{"formula": "Si(100)-(2×1) with the dangling bond of each dimer atom saturated by H", "case": "band of the rock of CH3 bonded to Si (mixed with the antisymmetric Si-C stretch of CH3 bonded to Si; the 2nd highest in wavenumber of 3 such; 2 modes per cell) at the reacting site after the step Si-H* + SiMe3Cl → Si-SiMe3* + HCl, 1.2 nm² cell", "xc": "r2SCAN+rVV10", "remark": "the product may have lower forms", "harmonic wavenumber (intensity-weighted mean) [cm-1]": 743}
{"formula": "(101) surface of α-cristobalite SiO2 with 4.9 Q³ silanols/nm²", "case": "band of the Si-O stretch of OH bonded to Si (mixed with the motion of the slab's own bonds; bend of OH bonded to Si; the higher in wavenumber of 2 such; one mode per cell), 1.6 nm² cell", "xc": "r2SCAN+rVV10", "remark": "such values missed their lab check in r2SCAN+rVV10", "harmonic wavenumber [cm-1]": 953}
{"formula": "β-silicon nitride", "case": "C in an interstitial position, charge +4, Cs symmetry, local vibrational mode: the 2nd highest of 2", "xc": "RPBE at r2SCAN's lattice", "harmonic wavenumber [cm-1]": 1363}
{"formula": "bixbyite indium oxide", "sg": "Ia-3", "case": "complex formed by a C substitutional on O and a C substitutional on O, charge +2, C2 symmetry, local vibrational mode: the only one, mainly a stretch of C-C", "xc": "HSE06 at r2SCAN's lattice", "remark": "its lab check passed, but had no case like this", "harmonic wavenumber [cm-1]": 1939}
{"formula": "4H-SiC(0001):H (1 H per top Si)", "case": "band of the Si-H stretch of SiH bonded to three C (5 modes per cell) at the reacting site before the step Si-H* + HfCl4 → Si-HfCl3* + HCl, 1.0 nm² cell", "xc": "r2SCAN+rVV10", "harmonic wavenumber (intensity-weighted mean) [cm-1]": 2189, "anharmonic wavenumber (Morse estimate) [cm-1]": 2113, "harmonic wavenumber with D in place of H [cm-1]": 1575}
{"formula": "monoclinic hafnium oxide", "case": "complex formed by a Ta substitutional on Hf and a Si substitutional on Hf, charge +1, C1 symmetry, local vibrational mode: the highest of 2, mainly a stretch of O-Si", "xc": "RPBE at r2SCAN's lattice", "remark": "its lab check passed, but had no case like this", "harmonic wavenumber [cm-1]": 928}
{"formula": "germanium-I", "case": "complex formed by H in an interstitial position and substitutional Si, at the measured lattice, charge -1, C3v symmetry, local vibrational mode: the highest of 3, mainly a stretch of Si-H", "xc": "HSE06", "remark": "the cell may be too small; rough, as the stretch pulls hard on its neighbours", "harmonic wavenumber (64-site cell, one k-point) [cm-1]": 1669}
{"formula": "OH-terminated α-Al2O3(0001) with 15.3 bridging OH nm⁻²", "case": "band of the bend of OH bonded to two Al (one mode per cell) at the reacting site before the step O-HfCl3* + H2O → O-HfCl2(OH)* + HCl (earlier: HfCl4 binds at O-H and loses Cl as HCl), 1.4 nm² cell", "xc": "rev-vdW-DF2", "remark": "such values missed their lab check in r2SCAN+rVV10", "harmonic wavenumber [cm-1]": 926}
{"formula": "zinc-blende InP", "sg": "F-43m", "case": "N on P's site next to a vacancy of P, charge +3, Cs symmetry, local vibrational mode: the 3rd highest of 3", "xc": "HSE06 at r2SCAN's lattice", "harmonic wavenumber (64-site cell, one k-point) [cm-1]": 397}